Simulation summary

crystal, space group, case, theory, remark, electron work function [eV]
NbRh, P4/mmm, "(101) slab, 11.4 Å film", r2SCAN+D3(BJ), "doubtful: the cells may differ in a second way, such as a distortion that only some of them made, so their differences needn't come from the stated change", 4.26
PdAuAgIn, I-4m2, "(100) slab, 4.2 Å film", PBEsol, -, 4.54
TaSn3S8, C2/m, "sheet, 2 layers", HSE06+D3(BJ), -, 5.55
Ru4Co, -, "(0001)-oriented film, about 11 Å thick ({111} on the underlying cubic axes)", MS-B86bl, -, 4.75
ScPtSn, P63mc, "(10-10) slab, 7.8 Å film", HSE12, -, 4.77
Hf5Ru4Co, P4/mmm, "(101) slab, 12.5 Å film", PBEsol, -, 3.69
HfZr2CN2, I4/mmm, "(100) slab, 9.7 Å film", r2SCAN, -, 2.86
LaRu2Ge2, I4/mmm, "(100) slab, 6.4 Å film", r2SCAN+SOC, -, 4.08